DFT results

Crystal	Symmetry	System	Theory	Calculated band gap E$_g$ [eV]
orthorhombic ScNiP	Pnma	-	HSE06	0.00
orthorhombic Zr$_2$Ni$_2$In(110)	Cmmm	7.5 Å film	HSE06	0.00
monoclinic Rh$_4$Co(100)	C2/m	11.4 Å film	PBEsol+SOC	0.00
monoclinic Pt$_6$Ag$_5$	C2/m	-	HSE12	0.00
monoclinic AgZnInSe$_3$(010)	Cm	4.1 Å film	HSE06	2.47
RhPS	P213	-	HSE06	2.30
monoclinic Ca$_3$HfZr$_2$N$_6$	C2/m	-	LDA	0.37
CdHgTe2	Pnma	(100) surface, 11.6 Å film	HSE06	1.60